First-principles data

titanium tungsten carbide TiW2C2 in Immm, orthorhombic | PBEsol+DMFT | largest paramagnetic-state d-shell local moment at long times 0.064 μB | largest instantaneous d-shell moment m_inst 1.540 μB | m*/m_band 1.034
intermetallic CrIr3 in Pm-3m, cubic, +1% uniaxial strain along [111] | PBEsol+DMFT | largest paramagnetic-state d-shell local moment at long times 1.146 μB | largest instantaneous d-shell moment m_inst 2.331 μB | m*/m_band 1.844
Cu3PdNi4 in R-3m | PBEsol+DMFT | largest paramagnetic-state d-shell local moment at long times 0.438 μB | largest instantaneous d-shell moment m_inst 1.025 μB | m*/m_band 2.472
HfMo2N2 in Immm | PBEsol+DMFT | largest paramagnetic-state d-shell local moment at long times 0.132 μB | largest instantaneous d-shell moment m_inst 1.724 μB | m*/m_band 1.159
intermetallic MnCo2Pd in P4mm, tetragonal, at 3 GPa | PBEsol+DMFT | largest paramagnetic-state d-shell local moment at long times 3.721 μB | largest instantaneous d-shell moment m_inst 3.847 μB
TiRu3 in Pm-3m | PBEsol+DMFT | largest paramagnetic-state d-shell local moment at long times 0.158 μB | largest instantaneous d-shell moment m_inst 1.563 μB | m*/m_band 1.225
intermetallic Zr4RuRh in P4/mmm, tetragonal | PBEsol+DMFT | largest paramagnetic-state d-shell local moment at long times 0.067 μB | largest instantaneous d-shell moment m_inst 1.475 μB | m*/m_band 1.042
niobium chromium carbide Nb3CrC4 in Pm-3m, cubic, +2% biaxial strain in the (001) plane | PBEsol+DMFT | largest paramagnetic-state d-shell local moment at long times 1.898 μB | largest instantaneous d-shell moment m_inst 2.579 μB
TiAl3-type VPd3, +1% biaxial strain in the (001) plane | PBEsol+DMFT | largest paramagnetic-state d-shell local moment at long times 1.145 μB | largest instantaneous d-shell moment m_inst 2.242 μB | m*/m_band 1.874
ordered WNbSi3.5Ge0.5 in I4mm, tetragonal | PBEsol+DMFT | largest paramagnetic-state d-shell local moment at long times 0.070 μB | largest instantaneous d-shell moment m_inst 1.712 μB | m*/m_band 1.040
intermetallic Mg3Ni2Cu in Cmmm, orthorhombic | PBEsol+DMFT | largest paramagnetic-state d-shell local moment at long times 0.081 μB | largest instantaneous d-shell moment m_inst 0.859 μB | m*/m_band 1.215
BaNi3Li2 in P6/mmm | PBEsol+DMFT | largest paramagnetic-state d-shell local moment at long times 0.097 μB | largest instantaneous d-shell moment m_inst 0.920 μB | m*/m_band 1.451
intermetallic FePtCoNi5 in P4/mmm, tetragonal | PBEsol+DMFT | largest paramagnetic-state d-shell local moment at long times 2.563 μB | largest instantaneous d-shell moment m_inst 2.776 μB
CsCl-type TiRu, -3% uniaxial strain along [111] | PBEsol+DMFT | largest paramagnetic-state d-shell local moment at long times 0.064 μB | largest instantaneous d-shell moment m_inst 1.557 μB | m*/m_band 1.114
intermetallic MgNi3Ag2 in P-3m1, trigonal, on the lattice of MgPd3Ag2 | PBEsol+DMFT | largest paramagnetic-state d-shell local moment at long times 0.417 μB | largest instantaneous d-shell moment m_inst 0.990 μB | m*/m_band 2.552
cobalt aluminum silicide Co2AlSi2 in P-3m1, trigonal, +1.5% biaxial strain in the (10-10) plane, other dimensions held | PBEsol+DMFT | largest paramagnetic-state d-shell local moment at long times 0.029 μB | largest instantaneous d-shell moment m_inst 1.296 μB | m*/m_band 1.196